4H-silicon carbide in P63mc, No. 186, manganese-on-carbon substitution, manganese shifted off the quasicubic carbon position in the 4H phase, akin to an interstitial with an adjacent vacancy, net charge +2, 3 unpaired electrons; r²SCAN + T-matrix (remark: not checked against measurements; the defect's scattering is probably a little low; a weak resonance can come from the cell's size; leaves out scattering by the defect's spin or reorientation); resonant phonon-scattering frequency 4.0 THz
aqueous [Sb(OH)4]⁻, seesaw, singlet; ωB97M-V/SMD//B3LYP-D4 with 12 explicit outer waters; mean total intrinsic atomic orbital charge on the outer waters -0.46 e
three-pulse thermal ALD process for Mo3Si with Mo(PF3)6 first, Si2Cl6 second and H2 third on Si-terminated Mo3Si(110), doses: 10 Pa for 2 s then 100 Pa for 10 s then 100 Pa for 10 s, with 5 s purges; a mean-field microkinetic model on optB88-vdW//rev-vdW-DF2 (worse than guessing on published processes) (remark: this model missed its lab check; no growth of Mo3Si; that may be false, as this functional puts deposition too far uphill); net Mo growth per cycle (200 °C) 0.00 atoms/nm²; net Si growth per cycle (200 °C) 0.00 atoms/nm²; net Mo growth per cycle (300 °C) 0.00 atoms/nm²; net Si growth per cycle (300 °C) 0.00 atoms/nm²; net Mo growth per cycle (400 °C) 0.00 atoms/nm²; net Si growth per cycle (400 °C) 0.00 atoms/nm²
clean (-111)-oriented slab of monoclinic HfO2, reaction Hf(OCH3)* + CH3OH(g) → Hf(OCH3)2* + H* (on O) at a top Hf atom (originally bonded to 6 O), 1.31 nm² supercell; RPBE//r²SCAN+rVV10 (remark: not checked against measurements); reaction energy of the ligand's uptake -0.49 eV
hydroxyl-covered wurtzite ZnO(0001) (bridging OH coverage 5.6 nm⁻²), reaction BuSH → SBu* + H* (by S-H scission; BuSH = butanethiol), surface cell area 1.08 nm²; HSE06-D3(BJ)//r²SCAN+rVV10 (remark: not checked against measurements; other bonds change too; the polar slab has an unscreened field); reaction energy (from the separated reactants to the adsorbed products) -2.19 eV
the reaction H2* + Cl* → HCl* + H* on Al-terminated Al3Ta(110); optB88-vdW//rev-vdW-DF2 (remark: not checked against measurements); reaction energy (each species adsorbed separately) 1.51 eV
clean Ru(0001) surface, reaction HfCp(NMe2)3 → C11H22HfN3* + H* (by C-H scission; HfCp(NMe2)3 = (cyclopentadienyl)tris(dimethylamido)hafnium) at a full inhibitor layer of 1,2,4-triazole (bound by triazole → C2H3N3*; 3.8 per nm²), less one molecule per cell,, surface cell area 1.57 nm²; rev-vdW-DF2//r²SCAN+rVV10 (remark: not checked against measurements); transition-state energy (relative to the separated reactants) -0.11 eV; activation barrier (from the adsorbed state) 0.93 eV; shift of the transition-state energy by the inhibitor (inhibited less uninhibited surface, each at its best site) 2.22 eV; reaction energy (from the separated reactants to the adsorbed products) -0.97 eV
amorphous form of InGaZnO4, O atom (of those within 4 Å) whose 1s level changes most at an O vacancy holding one H (charge +1); LAK on r²SCAN geometries (remark: such values missed their lab check; a learned potential made the glass; some sites aren't minima in HSE06; some sites include a lasting rearrangement of the glass); size of the quadrupole coupling C_Q of ¹⁷O (mean over 48 sites) 3.36 MHz; size of the quadrupole coupling C_Q of ¹⁷O (lowest of 48 sites) 0.96 MHz; size of the quadrupole coupling C_Q of ¹⁷O (highest of 48 sites) 6.51 MHz; scatter (1σ) of the size of the quadrupole coupling C_Q of ¹⁷O (over 48 sites) 1.42 MHz; size of the quadrupole coupling C_Q of ¹⁷O (mean over the 3 sites where it's bonded to 1 Ga and 2 Zn) 3.94 MHz; size of the quadrupole coupling C_Q of ¹⁷O (mean over the 3 sites where it's bonded to 2 In and 1 Ga) 5.19 MHz
the gas-phase abstraction SiH2Cl2 + OH → SiHCl2 + H2O; ωB97X-D3(BJ); O-H distance (new bond in the second product) 0.96 Å; O-H Mayer bond order (new bond in the second product) 1.00; Hirshfeld charge on the O in the second product -0.33 e
cubic O3Sc2 in Ia-3, cubic, O-site As; r²SCAN; distance from the As atom to its nearest neighbour, O (charge +5) 1.75 Å; displacement of the As atom from the lattice site (charge +5) 1.63 Å; distance from the As atom to its nearest neighbour, O (charge +4) 1.78 Å; displacement of the As atom from the lattice site (charge +4) 1.73 Å; distance from the As atom to its nearest neighbour, O (charge +3) 1.84 Å; displacement of the As atom from the lattice site (charge +3) 1.72 Å
gas-phase dissociative ionization e⁻ + Si(iBu)Cl2 → Si(iBu)Cl⁺ + Cl + 2 e⁻; r²SCAN-D4//ωB97X-D3(BJ) (remark: not checked against measurements); thermochemical threshold energy at 0 K 11.48 eV
otherwise bare AlN(0001) with a 2x2 array of Al adatoms, neutral Ga atom on Al's site, cell area 1.00 nm²; HSE06-D3(BJ)//r²SCAN+rVV10 (remark: its k-points omit Γ, so the gap may be too wide); calculated gap of the thin slab with its surface states (with Ga in the fifth atomic layer) 1.87 eV; highest occupied level of the slab (with Ga in the fifth atomic layer, relative to vacuum) -4.66 eV; lowest unoccupied level of the slab (with Ga in the fifth atomic layer, relative to vacuum) -2.79 eV
B-Gd co-doped wurtzite AlN with 16.7% B and 16.7% Gd on the cation sites, cell and ions relaxed to zero stress, single Al32B8Gd8N48 SQS cell; r²SCAN+rVV10; static permittivity perpendicular to c (at fixed strain) 11.01; static permittivity along c (at fixed strain) 13.40
the reaction Ir(cyclo[CCHCHCHCH])(CH2CHCHCH2)* → Ir(CH2CHCHCH2)* + cyclo[CCHCHCHCH]* on Ir(111); harmonic transition-state theory on optB88-vdW//rev-vdW-DF2 (remark: the same calculation in rev-vdW-DF2 missed its lab check on barriers; the saddle has no imaginary mode on a rigid slab); log10 of the forward rate constant in s⁻¹ (200 °C) 2.3; log10 of the forward rate constant in s⁻¹ (300 °C) 4.3; log10 of the forward rate constant in s⁻¹ (400 °C) 5.7; log10 of the backward rate constant in s⁻¹ (300 °C, per site at unit coverages) 9.3
bixbyite In2O3 in Ia-3, cubic, O-site S; r²SCAN with HSE06 band edges (remark: an unsure finite-size correction; the host's gap may be too narrow); transition level above valence band (+6/+4) 0.75 eV; transition level below conduction band (+6/+4) 1.85 eV; transition level above valence band (+4/+2) 1.10 eV; transition level below conduction band (+4/+2) 1.51 eV
the reaction CH3CHCH* → CH3CCH* + H* on Co(0001); harmonic transition-state theory on rev-vdW-DF2 (remark: this method missed its lab check on barriers); log10 of the forward rate constant in s⁻¹ (200 °C) 11.1; log10 of the forward rate constant in s⁻¹ (300 °C) 11.4; log10 of the forward rate constant in s⁻¹ (400 °C) 11.5; log10 of the backward rate constant in s⁻¹ (300 °C, per site at unit coverages) 4.2
Σ5 (430)/(100)[001] asymmetric tilt grain boundary in bcc Mo; r²SCAN (remark: this method missed its lab check); grain boundary energy 2.156 J/m²; excess volume per area 0.25 Å
gaseous ZrCl2Br, name: bromodichlorozirconium; ωB97M-V without VV10//ωB97X-D3(BJ); dipole moment 0.03 D
SiHF3/RhSi(011) (MnP-type, Si-terminated, axes b < a < c); r²SCAN+rVV10//rev-vdW-DF2 (remark: the same calculation in rev-vdW-DF2 missed its lab check on binding energies); harmonic free energy of adsorption at 10 Pa (200 °C) 0.78 eV; harmonic free energy of adsorption at 10 Pa (300 °C) 1.00 eV; harmonic free energy of adsorption at 10 Pa (400 °C) 1.21 eV
a-SiO2 (4.1 OH/nm²), reaction iPrOH → OiPr* + H* (by O-H scission, opening one of the surface's Si-O bonds; iPrOH = isopropanol), A = 1.45 nm², P = 10 Pa; transition-state theory on optB88-vdW//r²SCAN+rVV10 (remark: r2SCAN+rVV10 missed its lab check on sticking probabilities; a higher saddle may lie on the way; a lower path may exist; one patch of a glass that a learned potential made; the slab has a lower form; with estimated vibrations); Arrhenius activation energy of the reaction from the adsorbed state (250 °C) 1.41 eV; log10 of the rate constant of the reaction from the adsorbed state in s⁻¹ (250 °C) -0.6; log10 of the reverse rate constant in s⁻¹ (250 °C) 1.8; log10 of the forward rate per site in s⁻¹, ignoring the reverse reaction (250 °C) -2.6
(2×1)-reconstructed Si(100) carrying one H on every dimer atom, etch step (*Si)SiF3 + F2(g) → *SiF + SiF4(g) (F2 breaking the last Si-Si back bond; once the site has reacted with 2 HF), 1.18 nm² supercell; rev-vdW-DF2//r²SCAN+rVV10 (remark: not checked against measurements); reaction energy (from the separated reactants to the separated products) -7.66 eV
hcp Ru(0001) / one sheet of h-BN / hcp Ru(0001) junction, from the bottom layer upward, supercells of 13:16:13 surface cells, maximum applied strain 1.4%, layer-to-layer rotations of 14° then 14° in the close-packed rows, zigzag rows for the sheet; r²SCAN+rVV10 (remark: an idealized interface; a layer is distorted or partly rebuilt); interlayer spacing (between the h-BN and the upper Ru) 2.71 Å; shortest B-Ru distance (between the h-BN and the upper Ru) 2.27 Å; shortest N-Ru distance (between the h-BN and the upper Ru) 2.24 Å
Ni substituting for Si at the (112)[1-10] symmetric tilt grain boundary in C11b MoSi2, one solute atom per 0.82 nm²; r²SCAN (remark: not checked against measurements; the solute relaxes over 1 Å off that site); segregation energy from a substitutional site in bulk MoSi2 (negative if bound) (most stable site) -1.16 eV
bare W(110) vs. amorphous Si3N4 (4.3 nm⁻² NH2, 4.3 nm⁻² NH), initial uptake of tetrakis(dimethylamido)hafnium after the inhibitor bis(dimethylamino)dimethylsilane (100 Pa; a layer with a one-molecule gap in each cell wherever it stays), under 10 Pa of precursor; transition-state theory on optB88-vdW//r²SCAN+rVV10 (no better than guessing on published processes) (remark: r2SCAN+rVV10 missed its lab check on sticking probabilities; first steps on ideal surfaces, not a film's selectivity; one patch of a glass that a learned potential made; the slab has a lower form; this approach missed its lab check on selectivity; uptake on W(110) may be too high); log10 of the uptake rate on W(110) over that on Si3N4 (150 °C) 0.3; log10 of the uptake rate on W(110) over that on Si3N4 (250 °C) 1.9; log10 of the uptake rate on W(110) over that on Si3N4 (350 °C) 3.3